Calculated properties

Q: What does DFT (r2SCAN) give for an O atom (bonded to 2 In and 1 Zn; 2.94 Å from the defect) at an O vacancy (charge 0; the missing O was bonded to 1 In, 1 Ga and 2 Zn; nearest metals In at 1.7 Å, Ga at 1.7 Å, Zn at 2.4 Å, Zn at 2.8 Å and In at 3.6 Å) in amorphous InGaZnO4 (a-InGaZnO4) (remark: such values missed their lab check; a learned potential made the glass)?
A: The oxygen-17 quadrupolar coupling C_Q is 3.93 MHz and the electric field gradient asymmetry parameter is 0.29.